Computed values

When NdKO2 (R-3m, No. 166) is calculated with r2SCAN, the E_f is -2.83 eV per atom.
When Ir2NbTi3 (Cmmm, No. 65) is calculated with r2SCAN, the E_f is -0.74 eV per atom.
When ZrGe2O6 (P-31m) is calculated with HSE06, the E_f is -2.31 eV per atom.
When Ga2Zr4S (Pbam, No. 55) is calculated with r2SCAN, the E_f is -0.75 eV per atom.
We ran r2SCAN on InAuMg (F-43m, No. 216) and found that its E_f is -0.46 eV per atom.
We ran r2SCAN on AuMgSb (F-43m, No. 216) and found that its E_f is -0.48 eV per atom.
We ran r2SCAN on Ni16Co13 (I-43m, No. 217) and found that its E_f is 0.06 eV per atom.
When Pt4Co (I4/mmm, No. 139) is calculated with r2SCAN, the E_f is -0.08 eV per atom.
When AlI3Cl4 (Pmn2_1, No. 31) is calculated with r²SCAN+rVV10, the E_f is -0.94 eV per atom.
When BiMg2VO6 (Cmcm) is calculated with r²SCAN+rVV10, the E_f is -2.52 eV per atom.
We ran r2SCAN on TcCr8 (I4/mmm, No. 139) and found that its E_f is 0.04 eV per atom.
When Ga3CoSc (Pnma, No. 62) is calculated with r2SCAN, the E_f is -0.44 eV per atom.
When antiperovskite TlCa3N is calculated with r2SCAN, the E_f is -0.76 eV per atom.
When Ru2Sc3Li (P4/mmm, No. 123) is calculated with r2SCAN, the E_f is -0.45 eV per atom.
When Sc5CO5 (C2/m) is calculated with r2SCAN, the E_f is -3.09 eV per atom.
When Dy2CO (R-3m) is calculated with r2SCAN, the E_f is -1.98 eV per atom.
When Sc5Si2Te (Cmcm, No. 63) is calculated with r²SCAN+rVV10, the E_f is -0.89 eV per atom.
When W4SrO12 (Im-3m, No. 229) is calculated with r2SCAN, the E_f is -2.49 eV per atom.
When BiZr (Cmcm, No. 63) is calculated with vdW-DF-cx, the E_f is -0.46 eV per atom.
When Sc2CoCuSn2 (P3m1) is calculated with PBEsol, the E_f is -0.53 eV per atom.
When LiRhTiO4 (Imma) is calculated with HSE06, the E_f is -2.21 eV per atom.
We ran r2SCAN on Ni12Lu2As7 (P-6, No. 174) and found that its E_f is -0.53 eV per atom.
When TcCs2F6 (P-3m1, No. 164) is calculated with r2SCAN, the E_f is -2.89 eV per atom.
When Zn4Au4Rb (I4/m, No. 87) is calculated with r2SCAN, the E_f is -0.28 eV per atom.